Calculated properties

formula, symmetry, case, theory, remark, result
V2AlC, P63/mmc, "Ca migration by the vacancy mechanism, on Al's site, paired with a vacancy of Al", PBEsol on r2SCAN geometries, not checked against measurements, solute–vacancy binding energy (positive = attractive) 0.13 eV
alpha-cristobalite SiO2 (101) surface carrying 4.9 × 10¹⁴ single silanols/cm², -, "band of the antisymmetric Si-O stretch of O bonded to Ru and two Si (one mode per cell) at the reacting site after the step O-Ru(C5H5)* + H2O → O-Ru(OH)* + CpH (earlier: RuCp2 binds at O-H and loses Cp as CpH), 1.6 nm² cell", DFT-PBEsol, not checked against measurements; the product may have lower forms, surface-normal component of the infrared intensity per cell 2.7 km/mol